## extra H atom at an interstitial site near the amorphous La$_2$O$_3$/amorphous SiO$_2$ interface, at a depth of 1.6 Å in amorphous La$_2$O$_3$ from interface 2, bonded to 1 La + 1 O for q = +1 and to 3 La for q = -1
HSE06 hybrid DFT results
remark: one site in one model; shallow levels aren't counted
stable charge with the Fermi level at the VBM of amorphous La2O3: 1 e
stable charge with the Fermi level at the CBM of amorphous La2O3: -1 e